compound & symmetry & theory & E_form [eV/atom] \\
\hline
LiMoO2 & C2/m & r2SCAN+U & -2.06 \\